{"compound": "(001)-oriented ferroelectric KNbO3 film (P4mm) sandwiched between short-circuited nickel-terminated NiAl(001) electrodes", "system": "16 cation planes thick, ending in NbO2 below and KO above, CsCl-type NiAl strained to fit the film, abrupt single-domain model, polarized toward the top interface, reached by spontaneous reversal from the opposite polarity, at the interface that the polarization points toward", "method": "r²SCAN+rVV10", "remark": "not checked against measurements", "areal density of contacts from the film's O to the electrode's Ni [per nm²]": 6.3, "shortest length of contacts from the film's O to the electrode's Ni [Å]": 2.02, "mean length of contacts from the film's O to the electrode's Ni [Å]": 2.02, "areal density of contacts from the film's K to the electrode's Ni [per nm²]": 31.7, "shortest length of contacts from the film's K to the electrode's Ni [Å]": 2.52, "mean length of contacts from the film's K to the electrode's Ni [Å]": 3.35}